With r²SCAN, we obtain for CaHf(BO3)2 (space group R-3) (at T = 300 K) a lattice contribution to the thermal conductivity along a within one grain of size 100 nm of 5.2 W/m·K, an intragrain lattice thermal conductivity along b for a grain size of 100 nm of 5.2 W/m·K and a κL ∥ c (within one 100 nm grain) of 2.7 W/m·K.
Calculations on La3MnGa5O14 (space group P321) (at T = 300 K) with r²SCAN+U yield a 50% thermal conductivity accumulation frequency at 100 nm grain size of 66 cm-1 and a 90% thermal conductivity accumulation frequency at 100 nm grain size of 301 cm-1.
With r²SCAN, we obtain for CuHg2AlS4 (space group I-4) a vibrational Helmholtz free energy at 50 K of 35 meV atom⁻¹, a vibrational Helmholtz free energy at 100 K of 29 meV atom⁻¹, a vibrational Helmholtz free energy at 200 K of 8 meV atom⁻¹, a vibrational Helmholtz free energy at 298 K of -24 meV atom⁻¹, a vibrational Helmholtz free energy at 600 K of -163 meV atom⁻¹ and a vibrational Helmholtz free energy at 1000 K of -405 meV atom⁻¹.
With r²SCAN+rVV10, we obtain for Ba4In2Se2S5 (space group P4/mbm) a vibrational Helmholtz free energy at 50 K of 26 meV atom⁻¹, a vibrational Helmholtz free energy at 100 K of 20 meV atom⁻¹, a vibrational Helmholtz free energy at 200 K of -4 meV atom⁻¹, a vibrational Helmholtz free energy at 298 K of -39 meV atom⁻¹, a vibrational Helmholtz free energy at 600 K of -190 meV atom⁻¹ and a vibrational Helmholtz free energy at 1000 K of -449 meV atom⁻¹.